Compound	Symmetry	Functional	Isotropic shear modulus μ (Hill approximation) [GPa]	Young's modulus E in the Hill approximation [GPa]	Polycrystalline Poisson's ratio ν (Hill average)	vL (polycrystal) [km s⁻¹]	Shear sound speed (polycrystalline) [km s⁻¹]	ΘD (elastic) [K]
intermetallic Fe5Co3Ni2	C2/m, No. 12	MACE-MPA-0 (machine-learned potential)	71.44	190.3	0.332	5.907	2.961	435.8